Simulation summary

Q: What does PBEsol give for InGaP2 (R3m) (R3m order with 38% unlike pairs)?
A: The energy measured from that of the R3m ordering with an unlike-pair fraction of 25% is 0.329 meV atom⁻¹.

Task: estimate the SOGGA result for Hg2SSe (R3m) (R3m order with 12% unlike pairs) (remark: doubtful: it includes the strain energy of another functional's geometry).
Answer: energy measured from that of the R3m ordering with an unlike-pair fraction of 25% -0.174 meV atom⁻¹

Task: estimate the r²SCAN result for C2SiTi (R3m) (R3m configuration, 12% heteroatomic pairs).
Answer: energy measured from that of the R3m ordering with an unlike-pair fraction of 25% -19.33 meV atom⁻¹

Q: What does PBEsol give for B5P2AsSb2 (R3m) (R3m order with 12% unlike pairs)?
A: The energy measured from that of the R3m ordering with an unlike-pair fraction of 25% is 0.487 meV atom⁻¹.

Q: What does r²SCAN give for Cd2STe (R3m) (R3m order with 12% unlike pairs)?
A: The energy measured from that of the R3m ordering with an unlike-pair fraction of 25% is -1.924 meV atom⁻¹.

Q: What does Stillinger-Weber (force field) give for SeTeZn2 (R3m) (R3m configuration, 38% heteroatomic pairs)?
A: The energy measured from that of the R3m ordering with an unlike-pair fraction of 25% is 0.341 meV atom⁻¹.